Simulation summary

| crystal | space group | method | net magnetic moment μ [μ_B/atom] |
|---|---|---|---|
| LaYS2 | R-3m | DFT (r2SCAN) | 0.00 |
| Ni7AlSb2 | #12 | DFT (r2SCAN) | 0.00 |
| VW | #65 | r2SCAN+rVV10 | 0.00 |
| V9Pt | P4/m | DFT-PBE | 0.00 |
| YAlGe | #63 | DFT (r2SCAN) | 0.00 |
| BaTh4IrPt4 | #63 | r2SCAN+rVV10 | 0.00 |
| LaNi3Zn2 | P6/mmm | DFT-PBEsol | 0.00 |
| Cu3As | P63/mmc | DFT (r2SCAN) | 0.00 |
| SrTh3Ni4 | Pmmn | r2SCAN+rVV10 | 0.03 |
| MgInBr3 | Pnma | r2SCAN+rVV10 | 0.00 |
| LaMgSn | #62 | DFT (r2SCAN) | 0.26 |
| PaIr3B2 | #191 | DFT-PBEsol | 0.00 |
| LaPt3P | #129 | DFT (r2SCAN) | 0.00 |
| GaAl3P2Se2 | #160 | optB86b-vdW | 0.00 |
| BaAlSnH | #156 | r2SCAN+rVV10 | 0.00 |
| SrSbS3 | #9 | r2SCAN+rVV10 | 0.00 |